Calculated properties

1. three-step thermal ALD of MoSi₂ (MoO₂Cl₂ pulse, then Si₂Cl₆ pulse, then H₂ pulse) on Si-terminated hexagonal MoSi₂(10-11), doses: 10 Pa for 2 s then 100 Pa for 10 s then 100 Pa for 10 s, with 5 s purges: a mean-field microkinetic model on RPBE//rev-vdW-DF2 (worse than guessing on published processes) (remark: this model missed its lab check; some by-products' volatility is assumed; saturation is unsure, as dense layers rebuild the surface; no growth of MoSi2, with solid SiO2 favoured; that may be false, as this functional puts deposition too far uphill) net per-cycle Mo growth at 400 °C 0.00 atoms/nm², net per-cycle Si growth at 400 °C 0.00 atoms/nm²
2. thermal ALD of Mo on Mo(111) from Mo(CH2CHCH2)Cp(CO)2, then NH3, doses: 10 Pa for 2 s then 100 Pa for 10 s, with 5 s purges: a mean-field microkinetic model on optB88-vdW//rev-vdW-DF2 (worse than guessing on published processes) (remark: this model missed its lab check; the precursor already loosens a ligand as it lands; the model has no sink for the precursor's carbon, so any that stays limits growth; saturation is unsure, as dense layers rebuild the surface; no growth of Mo, with solid MoC favoured; that may be false, as this functional puts deposition too far uphill) net per-cycle Mo growth at 300 °C 0.00 atoms/nm²